Calculated properties

We ran r2SCAN with half a core hole on an O atom (neighbours Ga at 1.84 Å (which has 4 O), Ga at 1.85 Å (4 O), In at 2.16 Å (5 O); 2.94 Å from the defect) at an O vacancy (charge 0; the missing O was bonded to 2 Ga and 1 Zn; nearest metals Zn at 1.4 Å, Ga at 1.7 Å, Ga at 2.8 Å, Ga at 3.6 Å and In at 3.7 Å) in low-density non-crystalline InGaZnO₄ (mass density 5.24 g/cm³) (remark: such values missed their lab check; a learned potential made the glass) and found that its O K-edge NEXAFS onset shift referenced to the same atom without the defect is -0.36 eV and its O K-edge XAS centroid shift vs. the same atom in the defect-free structure is -0.02 eV.

We ran HSE06 on a single water molecule incorporated molecularly or as two hydroxyl groups in amorphous indium gallium zinc oxide (In:Ga:Zn = 4:1:1) (at a site beside a void where it rests at charge 0 as two hydroxyls, with O bonded to In at 2.29 Å, In at 2.30 Å, In at 2.36 Å, and O bonded to In at 2.16 Å, In at 2.26 Å, In at 2.29 Å) (remark: a learned potential made the glass; not checked against measurements, and a related check on crystals missed; one site in one model; includes a lasting rearrangement of the glass) and found that its dissociation energy ΔE_diss (intact molecule → two hydroxyls) is -0.65 eV.

We ran transition-state theory on rev-vdW-DF2//r2SCAN+rVV10 on the reaction [C2H5O]* + HfCl4 → Cl* + [C2H5O]HfCl3 at a full inhibitor layer of ethanol (bound by EtOH → C2H5O* + ½ H2; 5.7 per nm²) on clean (0001) surface of ruthenium (1.57 nm² supercell, gas pressure 10 Pa) (remark: not checked against measurements; a lower path may exist; from a constrained structure, not a true saddle; the separated products may be too high; the top may be a constrained point on the way into the layer; with estimated vibrations) and found that its log10(r_net / s⁻¹) per site at 150 °C, competing reactions neglected is -1.7, its log10(r_net / s⁻¹) per site at 250 °C, competing reactions neglected is -1.5 and its log10(r_net / s⁻¹) per site at 350 °C, competing reactions neglected is -1.3.

We ran B3LYP-D4/C-PCM on the second intermediate in the aqueous cleavage of the Sb-O bond of Sb(OH)2-OSb(OH)2 (a cluster model of the native oxide of a III-V compound of Sb) by HCl (3 further explicit waters, etchant at 1 mol/L, its parts already together, associative path; at this point: adduct) and found that its length of the Sb–O bond to the leaving group is 2.338 Å, its length of the new Sb-Cl bond is 2.596 Å and its angle θ between the newly formed bond and the bond to the leaving group (LG) is 167 deg.

We ran ωB97X-D3(BJ) on gaseous GeCl2Br2⁺ (doublet, cation of: dibromodichlorogermane) and found that its Ge(center)–Cl(ligand) distance is 2.061 Å, its Ge(center)–Br(ligand) distance is 2.321 Å, its Br–Ge–Br angle is 78 deg, its angle subtended at Ge by Br and Cl is 114 deg and its Cl–Ge–Cl angle is 118 deg.

We ran B3LYP-D4/C-PCM with 12 explicit outer waters on [Al(C₂H₆O₂)(H₂O)₅]³⁺(aq) (octahedral, singlet, ligand bound by 1 alcohol OH, protonated at alcohol O and coordinated alcohol O; ligand, in any protonation state: ethylene glycol) and found that its mean bond length from Al to the ligand's alcohol OH is 1.933 Å, its average Al–OH₂ bond length is 1.903 Å, its n_HB donated to outer-shell waters is 11 and its number of hydrogen bonds donated to the solute by outer-shell water molecules is 3.

When a free-standing ZrO₂ slab (parent phase: polar orthorhombic Pca21, orientation: (101), cation layers: 8) (polar c axis, 1×2 supercell, 1 F⁻ adsorbed on the positive surface and as many O replaced by F on the negative surface per 74 Å² cell) is calculated with PBEsol on r2SCAN+rVV10 geometries (remark: not checked against measurements), the parent-crystal ΔE vs. bulk monoclinic (P21/c) is 52.3 meV per cation and the vacuum level step across the film (positive-polarization side minus negative-polarization side) is -0.12 eV.

When GdScO₃ with the perovskite structure ((001)-oriented film under -1% biaxial strain, space group P21/m) is calculated with HSE06 on r2SCAN+rVV10 geometries (remark: not checked against measurements; 4f levels left out), the calculated bandgap energy is 6.29 eV.

We ran r2SCAN on SiGe (F-43m) with 6.25% of the Ge atoms replaced by In (1.5×10²¹ cm⁻³) (ordered alloy, periodically repeated neutral dopants, lattice constants fixed at the undoped r2SCAN values, no SOC) (remark: the same calculation in HSE06 missed its lab check) and found that its hole optical effective mass is 0.352 m0 and its Drude plasma frequency is 2.39 eV.

We ran HSE06 on HfO₂:Gd,Si (P21/c monoclinic), Gd on 12.5% and Si on 6.25% of cation sites, compensating vacancies on 3.12% of O sites (stress-free, Hf₂₆Gd₄Si₂O₆₂ SQS supercell, one configuration) (remark: not checked against measurements; 4f levels left out) and found that its calculated bandgap energy (counting any defect levels) is 5.38 eV.

We ran PBEsol ΔSCF on r2SCAN+rVV10 geometries on a surface Hf atom (bonded to 6 O, and to O of the adsorbate; 1.1 Å below the adsorbate-free surface's top heavy atom) beside intact adsorbed EtOH on HfO₂(001) (monoclinic, clean surface) (adsorbed at an areal density of 0.95/nm²) (remark: its lab check passed, but had no case like this; the surface is metastable, as it has a lower form; at best metastable, as a reacted form is lower; less sure for a transition metal in a compound) and found that its XPS chemical shift of Hf 4f7/2 from the substrate component is 0.12 eV.

We ran r2SCAN+rVV10//PBE0-D3(BJ) on the gas-phase reaction CH3CHNCH3 → CH3CHN + CH3 and found that its enthalpy of reaction at 298 K is 282.9 kJ/mol.

When Ba2Mg3Si4 (space group C2/m) (r2SCAN structure, axes b < a < c) is calculated with r2SCAN, the resistivity-mean free path product ρλ in the constant-λ approximation (from the orientationally averaged conductivity) is 87.6 ×10⁻¹⁶ Ω m².

We ran RPBE on the intrinsic stacking fault on (1 1 1) with displacement vector 1/6[1 1 -2] in fcc Al (remark: not checked against measurements) and found that its stacking fault energy is 0.115 J/m².

When the Br-loss channel forming SiClBrI⁻ in DEA to gaseous SiClBr₂I is calculated with B2GP-PLYP-D3(BJ)//ωB97X-D3(BJ) (remark: not checked against measurements), the thermochemical reaction threshold ΔE(0 K) is 0.66 eV.

We ran LDA on PBEsol geometries on a random distribution of Mo on the Al sublattice of RuAl (space group Pm-3m, No. 221) (6% of Al sites, equivalent to 2.8 per 100 total lattice sites) and found that its DOS at E_F is 0.75 states/(eV atom).